When the gas-phase reaction RuH2(PF3)4 → RuH2(PF3)3 + PF3 is calculated with ωB97M(2)//PBE0-D3(BJ) (remark: the same calculation in ωB97M-V missed its lab check), the molar reaction enthalpy at 298 K is 198.8 kJ/mol.
We ran LDA on monoclinic (P21/c) HfO₂ where Y and Gd occupy 6.25% and 6.25% of the cation sites and compensating vacancies occupy 3.12% of the O sites (fully relaxed Hf₂₈Y₂Gd₂O₆₂ supercell, one special quasi-random structure) (remark: not checked against measurements) and found that its one third of the trace of the optical dielectric tensor is 4.85.
When the pre-reactive complex for the protonolysis reaction CuI + N₂H₄ → Cu(NH₂NH) + HI in the gas phase (spin-zero state) is calculated with ωB97M-V//ωB97X-D3(BJ) (remark: not checked against measurements), the enthalpy relative to the separated reactants at 298 K is -144.1 kJ/mol.
When the reaction Co(iPr-dad)2(g) + 3/2 Si2Cl6(g) → CoSi(s) + 2 SiCl2(g) + 2 CH3CN(g) + 3/2 C2H4(g) + 9/2 C2H2(g) + 5 HCl(g) + 2 NH3(g) (iPr-dad: 1,4-diisopropyl-1,4-diazabutadiene) is calculated with ωB97M-V with measured sublimation enthalpies and rev-vdW-DF2's formation energy of the solid (remark: this method missed its lab check), the heat of reaction at 298 K (ΔH) is 17.92 eV.
We ran r²SCAN on an O atom (bonded to 4 In; to 3 In without the defect; 2.64 Å from the defect) at interstitial H (charge -1; as H on metal; nearest metals In at 1.9 Å, Zn at 2.0 Å, In at 2.0 Å, Ga at 3.2 Å and In at 3.5 Å) in amorphous InGaZnO_x (In/Ga/Zn molar ratio 4/1/1) (remark: not checked against measurements; a learned potential made the glass; usually not the lowest form at this charge; without the cell's charged background, about 0.2 eV higher per unit of positive charge; with the core hole its sign may differ) and found that its initial-state oxygen 1s core-electron binding energy minus its mean value in the film without defects is -0.53 eV and its O 1s binding energy shift in the initial-state approximation, relative to the same atom without the defect is -0.06 eV.
We ran CCSD(T)//ωB97X-D3(BJ) on dissociative electron capture by gaseous FeI(CO) to form the FeI⁻ anion and neutral CO (remark: not checked against measurements) and found that its Eth (thermochemical, 0 K) is -0.08 eV.
We ran transition-state theory on optB88-vdW//r²SCAN+rVV10 on the reaction RuO4 → RuO3* + O* at a full inhibitor layer of benzotriazole (bound by benzotriazole → C6H4N3* + ½ H2; 5.0 per nm²) on TiN (100), bare (10 Pa gas pressure, 1.78 nm² cell) (remark: not checked against measurements; from a constrained structure, not a true saddle; the adsorbed precursor is ionized, so this holds only at about one per cell; the top may be a constrained point on the way into the layer; with estimated vibrations) and found that its base-10 logarithm of the unimolecular rate constant from the adsorbed state in s⁻¹ at 250 °C is -19.2.
When LaCuPb (No. 194) (crystal structure from r2SCAN) is calculated with HSE06, the Sharvin conductance per unit area through the (0001) plane is 0.0905 ×10¹⁵ S/m², the Sharvin conductance per unit area through the (10-10) plane is 0.139 ×10¹⁵ S/m², the Sharvin conductance per unit area through the (11-20) plane is 0.144 ×10¹⁵ S/m² and the Sharvin conductance per unit area through the (10-11) plane is 0.137 ×10¹⁵ S/m².
When the gas-phase oxidative addition Mo(CO)5 + SiH2Cl2 → MoH(SiHCl2)(CO)5 is calculated with PW6B95-D3(BJ)//ωB97X-D3(BJ) (ωB97X-V for some structures) (remark: the same calculation in ωB97M-V missed its lab check on activation energies), the ΔH‡ (298 K, singlet path, vs. separated reactants) is -68.8 kJ/mol.
When rock-salt Ga₀.₇₅Sc₀.₂₅N doped with 4.17 at.% Lu (cation basis) (fully relaxed Ga₃₄Sc₁₂Lu₂N₄₈ supercell, one special quasi-random structure) is calculated with PBEsol (remark: the same calculation in r2SCAN+rVV10 missed its lab check), the energy relative to the wurtzite phase is 407.0 meV per formula unit.
When the reaction MoCl5 → MoCl4* + Cl* on bare WC(0001), ending in W (supercell area of 0.88 nm²) is calculated with RPBE//r²SCAN+rVV10 (remark: not checked against measurements), the reaction energy to the adsorbed products relative to the separated reactants (annealed surface) is -3.99 eV.
When Fe_Ga–Si_Ga in gallium nitride (charge +1, C1 symmetry, local vibrational mode: the 6th highest of 7, in a phonon gap) is calculated with r²SCAN (remark: its lab check passed, but had no case like this), the change in harmonic wavenumber when the defect's silicon-28 atom is replaced by silicon-30 is -5.7 cm^-1.